Relaxed structures from a DFT study of the etch step *Zr + *OH + HBr(g) → *Zr-Br + H2O(g) (HBr turning OH into H2O) on hydroxylated monoclinic ZrO2(-111), with 2.3 terminal OH, 2.3 bridging OH and 2.3 H2O per nm²

They can include metastable forms, forms that only their symmetry keeps from distorting, and reference structures, such as a clean host or a free molecule. Many lattices were held, and may come from another functional. Learned potentials proposed many of the starting structures, and made any amorphous part.

A slab (1 Br, 23 H, 83 O and 36 Zr atoms), relaxed in r2SCAN+rVV10 with the first 54 atoms held:
143
Lattice="11.9703 0 0 -4.9808 11.1149 0 0 0 27.5" pbc="T T F"
H 5.86 0.413 6.001
H 0.212 4.119 6
H 6.529 7.819 6
H 2.756 1.686 6.136
H 9.077 5.382 6.142
H 3.428 9.094 6.138
O 3.111 2.58 6.241
H 2.304 3.185 6.204
O -2.541 6.278 6.242
H 8.622 6.88 6.203
O 3.781 9.988 6.242
H 2.974 10.592 6.203
O 6.649 0.411 6.551
O 0.999 4.117 6.552
O 7.317 7.815 6.551
H 7.423 2.475 6.791
H 1.771 6.178 6.792
H -3.879 9.885 6.791
O 7.936 3.178 7.227
O 2.284 6.882 7.227
O -3.366 10.587 7.227
O 10.723 0.509 7.805
O 5.073 4.215 7.805
O -0.578 7.92 7.805
O 4.259 0.51 7.94
O -1.391 4.214 7.941
O 4.928 7.92 7.941
Zr 9.599 2.321 8.351
Zr 3.822 2.596 8.441
Zr 3.948 6.026 8.35
Zr -1.828 6.301 8.441
Zr -1.702 9.731 8.35
Zr 4.492 10.006 8.441
O 8.315 0.715 8.514
O 2.665 4.42 8.515
O -2.986 8.125 8.513
Zr 6.312 0.16 8.611
O 1.773 2 8.565
Zr 0.662 3.865 8.612
O 8.094 5.705 8.568
Zr 6.982 7.569 8.611
O 2.442 9.41 8.565
Zr 0.514 0.441 8.912
Zr 6.833 4.146 8.912
Zr 1.183 7.851 8.911
O 5.869 2.146 9.228
O 0.219 5.851 9.228
O 6.539 9.556 9.228
O -0.573 2.288 9.497
O 5.747 5.994 9.497
O 0.096 9.698 9.497
O 8.567 3.174 9.825
O 2.917 6.88 9.825
O -2.733 10.584 9.825
O 3.772 2.896 10.495
O -1.874 6.602 10.498
O 4.441 10.309 10.492
O 6.673 0.199 10.877
O 1.028 3.917 10.884
O 7.345 7.606 10.878
O 0.219 0.334 11.047
O 6.54 4.04 11.05
O 0.893 7.739 11.052
Zr 5.52 2.043 11.401
Zr -0.137 5.749 11.402
Zr 6.186 9.454 11.399
O -1.404 4.163 11.642
O 4.915 7.868 11.647
O 4.249 0.455 11.657
Zr -0.257 2.349 11.66
Zr 6.064 6.051 11.663
Zr 0.413 9.755 11.662
Zr 8.589 3.558 11.849
O 4.081 5.444 11.849
Zr 2.94 7.268 11.846
O -1.563 9.14 11.845
Zr -2.714 10.965 11.844
O 9.74 1.737 11.853
Zr 8.468 0.147 12.08
Zr 2.825 3.848 12.085
Zr -2.833 7.556 12.083
O 1.781 1.861 12.44
O 8.109 5.564 12.448
O 2.455 9.273 12.448
O 7.311 1.998 12.611
O -3.99 9.402 12.606
O 1.658 5.705 12.652
O 4.559 2.993 12.986
O -1.076 6.689 13.002
O 5.228 10.403 12.981
O -0.24 2.743 13.69
O 6.083 6.429 13.686
O 0.423 10.101 13.692
O 8.918 3.617 14.006
O 3.251 7.336 14.003
O -2.391 11.024 13.99
O 8.112 0.043 14.241
O 2.45 3.74 14.248
O -3.181 7.454 14.239
Zr 1.5 1.748 14.585
Zr 7.819 5.461 14.594
Zr 2.167 9.167 14.602
Zr 2.033 5.736 14.84
O 0.236 0.184 14.884
Zr 7.672 2.031 14.868
O 6.564 3.896 14.925
Zr -3.632 9.439 14.857
O 5.666 1.469 14.956
Zr 4.511 3.301 15.04
Zr -1.137 7.011 15.045
O 0.924 7.585 14.989
O 6.332 8.884 14.958
Zr 5.181 10.716 15.031
O 0.049 5.181 15.065
Zr -1.267 3.576 15.18
Zr 5.05 7.294 15.17
Zr -0.609 10.998 15.159
O 9.718 1.682 15.541
O 4.082 5.376 15.455
O -1.581 9.1 15.523
O 3.252 1.675 15.686
O -2.38 5.395 15.693
O 3.933 9.105 15.695
O 0.366 2.64 16.281
O 6.723 6.444 16.268
O 1.055 10.139 16.281
H 7.235 7.15 16.707
H 1.568 10.839 16.725
H 0.89 3.26 16.822
O 7.329 1.778 16.928
O -3.968 9.182 16.918
O 5.171 3.237 17.234
O 5.914 10.763 17.219
H 11.268 0.54 17.297
H 6.025 2.698 17.276
O -0.663 7.238 17.299
H -0.243 8.113 17.325
H 6.709 10.143 17.27
H 8.114 1.768 17.486
H 5.392 4.135 17.515
H -3.183 9.159 17.475
Br 1.896 5.386 17.619
H 0.048 6.608 17.579

A slab (1 Br, 23 H, 83 O and 36 Zr atoms), relaxed in r2SCAN+rVV10 with the first 54 atoms held:
143
Lattice="11.9703 0 0 -4.9808 11.1149 0 0 0 27.5" pbc="T T F"
H 5.86 0.413 6.001
H 0.212 4.119 6
H 6.529 7.819 6
H 2.756 1.686 6.136
H 9.077 5.382 6.142
H 3.428 9.094 6.138
O 3.111 2.58 6.241
H 2.304 3.185 6.204
O -2.541 6.278 6.242
H 8.622 6.88 6.203
O 3.781 9.988 6.242
H 2.974 10.592 6.203
O 6.649 0.411 6.551
O 0.999 4.117 6.552
O 7.317 7.815 6.551
H 7.423 2.475 6.791
H 1.771 6.178 6.792
H -3.879 9.885 6.791
O 7.936 3.178 7.227
O 2.284 6.882 7.227
O -3.366 10.587 7.227
O 10.723 0.509 7.805
O 5.073 4.215 7.805
O -0.578 7.92 7.805
O 4.259 0.51 7.94
O -1.391 4.214 7.941
O 4.928 7.92 7.941
Zr 9.599 2.321 8.351
Zr 3.822 2.596 8.441
Zr 3.948 6.026 8.35
Zr -1.828 6.301 8.441
Zr -1.702 9.731 8.35
Zr 4.492 10.006 8.441
O 8.315 0.715 8.514
O 2.665 4.42 8.515
O -2.986 8.125 8.513
Zr 6.312 0.16 8.611
O 1.773 2 8.565
Zr 0.662 3.865 8.612
O 8.094 5.705 8.568
Zr 6.982 7.569 8.611
O 2.442 9.41 8.565
Zr 0.514 0.441 8.912
Zr 6.833 4.146 8.912
Zr 1.183 7.851 8.911
O 5.869 2.146 9.228
O 0.219 5.851 9.228
O 6.539 9.556 9.228
O -0.573 2.288 9.497
O 5.747 5.994 9.497
O 0.096 9.698 9.497
O 8.567 3.174 9.825
O 2.917 6.88 9.825
O -2.733 10.584 9.825
O 3.777 2.909 10.492
O -1.877 6.612 10.495
O 4.442 10.3 10.492
O 6.676 0.2 10.875
O 1.028 3.909 10.876
O 7.342 7.606 10.886
O 0.221 0.333 11.05
O 0.888 7.746 11.047
O 6.543 4.047 11.05
Zr 5.519 2.047 11.4
Zr -0.137 5.75 11.399
Zr 6.19 9.454 11.403
O 4.246 0.462 11.642
O -1.404 4.16 11.631
Zr -0.249 2.347 11.658
Zr 6.063 6.058 11.683
O 4.922 7.859 11.667
Zr 0.411 9.762 11.662
Zr 8.594 3.547 11.832
Zr 2.932 7.268 11.844
O -1.561 9.149 11.849
Zr -2.713 10.97 11.846
O 9.746 1.727 11.852
O 4.095 5.451 11.87
Zr 8.469 0.142 12.077
Zr 2.822 3.858 12.08
Zr -2.828 7.569 12.085
O 1.798 1.864 12.437
O 8.113 5.562 12.439
O 2.446 9.274 12.445
O 7.313 1.999 12.606
O 1.664 5.711 12.609
O -3.987 9.406 12.611
O 4.571 3.004 12.982
O -1.092 6.692 12.988
O 5.209 10.357 12.988
O -0.222 2.754 13.673
O 0.42 10.14 13.693
O 6.124 6.444 13.761
O 8.93 3.616 13.978
O 3.268 7.342 14.003
O -2.376 11.026 14.002
O 8.119 0.057 14.233
O 2.468 3.752 14.236
O -3.19 7.452 14.256
Zr 7.884 5.428 14.544
Zr 1.505 1.753 14.579
Zr 2.156 9.186 14.589
O 0.201 0.211 14.745
Zr 7.669 2.031 14.862
O 6.586 3.904 14.918
Zr 2.026 5.735 14.868
O 0.923 7.606 14.912
Zr -3.615 9.467 14.876
O 5.664 1.477 14.956
Zr 4.517 3.312 15.03
O 0.039 5.177 14.983
Zr -1.122 7.014 15.037
Zr 5.19 10.738 15.036
O 6.366 8.887 15.08
Zr -1.253 3.588 15.16
Zr 5.003 7.333 15.168
Zr -0.611 11.002 15.185
O 9.716 1.703 15.534
O 4.074 5.399 15.513
O -1.552 9.05 15.51
O 3.268 1.704 15.68
O -2.364 5.37 15.678
O 3.92 9.124 15.691
O 0.391 2.692 16.272
O 1.069 10.151 16.279
H 0.917 3.366 16.738
H 1.586 10.864 16.703
O 7.321 1.719 16.917
O 1.711 5.503 16.934
O -3.686 10.045 16.869
Br 6.774 6.414 17.068
O 5.206 3.288 17.226
O -0.417 7.006 17.237
H 6.857 10.515 17.222
O 5.921 10.927 17.188
H 11.066 0.764 17.267
H 6.001 2.671 17.27
H 0.403 6.414 17.277
H 5.573 4.174 17.393
H -0.085 7.904 17.376
H 8.102 1.72 17.479
H 2.5 5.508 17.485
H -3.128 9.584 17.502
